Compound  Space group  Functional  Valence-band separation E_v1 − E_v2 [eV]
Ti2Ba5N6  P-1  r2SCAN  0.00
C10H10N4O2  P-1  r2SCAN+rVV10  0.02
InCs5Br6  C2/m  r2SCAN+rVV10  1.09
SnMgCs2Br6  Fm-3m  r2SCAN+rVV10  0.88
NbLaBa2O6  P21/c  r2SCAN  0.00
Nb3PrO9  P21/c  r2SCAN  0.00
Rb3HoY2Te6  C2/m  r2SCAN+rVV10  0.00
Tl2SrCeS4  P2/m  r2SCAN+rVV10  0.72
BiLaO2S  P3m1  r2SCAN  0.37
Ca3In2Ge3O12  Ia-3d  r2SCAN  0.00
SbPoBr  P3m1  r2SCAN+rVV10  1.07
Th3AsN3  R-3  r2SCAN  0.00
LuBaHO2  P3221  r2SCAN  0.27
Y2LaCs3Se6  C2/m  r2SCAN+rVV10  0.00
Mg2Rb2TeO6  C2/m  r2SCAN  0.13
GaAuSe2  Cc  r2SCAN+rVV10  0.99
Ti5Na4O12  C2/m  r2SCAN  0.03
CdS  Pmmn  r2SCAN+rVV10  0.00
Ho2NdLi3Te6  C2/m  r2SCAN+rVV10  0.00
monoclinic InPO4·2H2O  -  r2SCAN  0.00
GaIrVLi  F-43m  r2SCAN  1.96
AlMg2NaF8  Cmmm  r2SCAN  0.05
KSn2Se4  Cm  r2SCAN+rVV10  0.25
NbCuO3  Pnma  r2SCAN  0.00
YCuSe2  P1  r2SCAN  0.17
InHo3S6  Pnnm  r2SCAN  0.00
AgLiS4O14  P-1  r2SCAN  0.00
K2Pt(CN)4  Pccn  r2SCAN  0.00
Zn4Cu2Sr9O14  C2/m  r2SCAN  0.00
Na5YW4O16  I41/a  r2SCAN  0.00
Sr2MgGe2O7  P-421m  r2SCAN  0.00
BaCdO2  Pnma  r2SCAN  0.00